Calculated properties

| crystal | symmetry | case | theory | remark | result |
|---|---|---|---|---|---|
| atomic F adsorbed on bare wurtzite ZnO(10-10) | - | surface coverage 0.75 /nm² | RPBE-D3//r²SCAN+rVV10 | not checked against measurements; a self-trapped state could be lower; the gap nearly closes, so it's sensitive to the cell and method | adsorption energy, defined as E(adsorbate/surface) − E(surface) − E(free adsorbate) -2.86 eV; E_ad referenced to 0.5 F2 -1.88 eV |
| amorphous Si3N4, surface groups: 4.3 NH2/nm² + 4.3 NH/nm² | - | reaction N-H* + HfCp(NMe2)3 → N-Hf(C5H5)(NMe2)2* + HNMe2 (HfCp(NMe2)3 = (cyclopentadienyl)tris(dimethylamido)hafnium) at a full inhibitor layer of benzenethiol (bound by PhSH + NH2* → C6H5S* + NH3; 3.4 per nm²), less one molecule per cell,, slab cell with a surface area of 1.16 nm² | r²SCAN+rVV10 | not checked against measurements; its edge-sharing tetrahedra may be unusually reactive; one patch of a glass that a learned potential made; the slab has a lower form | ΔE_TS (vs. separated reactants) 0.81 eV; reaction barrier from the adsorbed state 1.68 eV; E_TS(inhibited) − E_TS(uninhibited), each at its best site 1.29 eV; reaction energy from the separated reactants to the adsorbed products 0.71 eV; energy of the separated products relative to the separated reactants 0.18 eV |
| amorphous indium gallium zinc oxide with an atomic ratio of In:Ga:Zn = 5:1:6 | - | H atom (neighbours In at 1.87 Å (which has 5 O), In at 2.09 Å (5 O); nearest O at 2.67 and 2.72 Å) at an O vacancy holding two H (charge +2; as one H on metal and a hydroxyl; the missing O was bonded to 3 In; nearest metals In at 2.0 Å, In at 2.3 Å, In at 2.6 Å, In at 2.9 Å and In at 3.3 Å) | HSE06 on r²SCAN geometries | such values missed their lab check, which had only other elements; a learned potential made the glass | ²H quadrupolar coupling constant (C_Q) 0.054 MHz; asymmetry parameter η of the electric field gradient tensor 0.15 |
| amorphous In-Zn oxide (In:Zn = 2:1) | - | O atom (bonded to 1 In and 2 Zn; 3.04 Å from the defect) at interstitial H (charge -1; as H on metal; nearest metals Zn at 1.7 Å, In at 2.0 Å, Zn at 2.7 Å, In at 2.8 Å and In at 3.2 Å) | r2SCAN meta-GGA | not checked against measurements; a learned potential made the glass; usually not the lowest form at this charge; without the cell's charged background, about 0.2 eV higher per unit of positive charge; with the core hole its sign may differ | initial-state O 1s binding energy relative to the average for oxygen in the defect-free film -0.47 eV; change in the atom's initial-state O 1s binding energy on introducing the defect 0.10 eV |
| free-standing (10-11) film of 6 cation layers cut from hexagonal (P-3m1) La2O3 | - | indices defined for lattice constants 3.9, 3.9, 6.1 Å, nothing adsorbed | r²SCAN+rVV10 | not checked against measurements; the k-mesh can miss a band edge | ionisation potential averaged over the two faces 2.37 eV; mean electron affinity of the two faces 0.83 eV; calculated VBM–CBM gap (counting any surface states) 1.53 eV |
| Mo2As3 (molybdenum arsenide) | C2/m, monoclinic | relaxed using the r2SCAN functional, b the shortest axis and a the longest | PBEsol + Boltzmann transport with a constant mean free path | not checked against measurements | transverse Lorentz-force magnetoresistance Δρ/ρ (mean over three axes, B × MFP = 100 T nm) 2.4 %; transverse Lorentz-force magnetoresistance Δρ/ρ (mean over three axes, B × MFP = 1000 T nm) 73 %; orbital magnetoresistance with field parallel to current (average of three axes, B times mean free path = 100 T nm) 1.1 %; orbital magnetoresistance with field parallel to current (average of three axes, B times mean free path = 1000 T nm) 25 % |
| gaseous In(iPr)3 | - | name: triisopropylindium | ωB97X-D3(BJ) | - | In–C interatomic distance (central atom to ligand) 2.170 Å; narrowest C–In–C angle 119 deg; θ_max(C–In–C) 121 deg |
| bare W(110) | - | reaction Hf(NMe2)4 → C8H23HfN4* + H* (by C-H scission; Hf(NMe2)4 = tetrakis(dimethylamido)hafnium) at a full inhibitor layer of methanesulfonic acid (bound by MeSO3H → CH3SO3* + ½ H2; 6.1 per nm²), 1.48 nm² cell | rev-vdW-DF2//r²SCAN+rVV10 | not checked against measurements; an inhibitor lifts off the surface, over an unknown barrier; an unconfirmed saddle; includes a rearrangement of the surface; the inhibitors move aside, over an unknown barrier | ΔE_TS (vs. separated reactants) 0.60 eV; reaction barrier from the adsorbed state 1.26 eV; E_TS(inhibited) − E_TS(uninhibited), each at its best site 3.64 eV |
| pristine rhodium (111) substrate | - | Br atom (in BrSi; bonded to Si) of reacted SiBr4 (split into BrSi (on Rh) and 3 × Br (on Rh)), at a coverage of 1.01/nm² | PBEsol ΔSCF on r²SCAN+rVV10 geometries | not checked against measurements; other products may be lower | Br 3d5/2 BE shift (after adding the work function of the surface without adsorbates, reference: Br attached to Si in SiBr4 vapor) -1.88 eV |
| gas-phase dissociative electron attachment e⁻ + CH2(SiMe3)2 → (CH3)3SiCH2Si(CH2)(CH3)2⁻ + H | - | parent molecule: bis(trimethylsilyl)methane | r²SCAN-D4//ωB97X-D3(BJ) | not checked against measurements | thermochemical onset at 0 K 3.20 eV |
| monoclinic hafnium(IV) oxide | P2_1/c, monoclinic | pair made of a N substitutional on O and a H interstitial (N_O–H_i), lowest-energy configuration for each charge state | HSE06 hybrid DFT | the pair may not be bound; not checked against measurements | relaxation volume in charge state -2 with the Fermi level at the valence band maximum 5.5 Å^3; relaxation volume (charge state -2, electron reservoir at the CBM) 5.4 Å^3; rate of change of the formation energy with equibiaxial tensile strain in (001), charge -2, Fermi level at the top of the valence band -158 meV/%; linear coefficient of E_f(ε) for uniaxial stress in the [100] direction, ε > 0 in tension, charge state -2, ε_F at the VBM -134 meV/% |
| YAlSi (yttrium aluminum silicide) | Cmcm, orthorhombic | r2SCAN-relaxed structure, a < c < b | HSE06 hybrid DFT | - | areal ballistic conductance for transport normal to the (001) plane 0.360 ×10¹⁵ S/m²; areal ballistic conductance for transport normal to the (100) plane 0.501 ×10¹⁵ S/m²; areal ballistic conductance for transport normal to the (010) plane 0.264 ×10¹⁵ S/m²; areal ballistic conductance for transport normal to the (110) plane 0.476 ×10¹⁵ S/m²; areal ballistic conductance for transport normal to the (101) plane 0.450 ×10¹⁵ S/m²; areal ballistic conductance for transport normal to the (011) plane 0.350 ×10¹⁵ S/m² |
| I⁻ + Rh(CO)3⁺ ion-pair channel of gas-phase RhI(CO)3 under electron impact | - | - | r²SCAN-D4//ωB97X-D3(BJ) | not checked against measurements | thermochemical onset at 0 K 7.42 eV |
| the gas-phase dissociative ionization e⁻ + GeCl3(dmae) → GeCl2(dmae) + Cl⁺ + 2 e⁻ | - | dmae: 2-dimethylaminoethoxo | B2GP-PLYP-D3(BJ)//ωB97X-D3(BJ) | not checked against measurements | thermochemical onset at 0 K 16.45 eV |
| clean (0001) surface of ruthenium | - | reaction C3H8ClSi* + H2 → SiMe3Cl + H* at a full inhibitor layer of chlorotrimethylsilane (bound by SiMe3Cl → SiC3H8Cl* + ½ H2; 1.9 per nm²), slab cell with a surface area of 1.57 nm² | optB88-vdW//r²SCAN+rVV10 | r2SCAN+rVV10 missed its lab check on layers' densities and losses; a barrierless path may exist; a higher saddle may lie on the way; some of the layer's molecules broke further as it was packed; the reference surface relaxed to a lower form; the surface rearranged as it relaxed | ΔE_TS (vs. separated reactants) 0.36 eV |
| Ir(111), with a quarter layer of O in fcc hollows (2×2), after adsorbing 11.8 Cl per nm² | - | A = 1.02 nm² per surface cell | r²SCAN+rVV10 | a rebuilt layer, which a real surface needn't reach; r2SCAN+rVV10's magnetism here may be an artefact; this method missed its lab check on level shifts | work function (WF) 7.00 eV; ΔΦ relative to the unmodified surface 1.24 eV |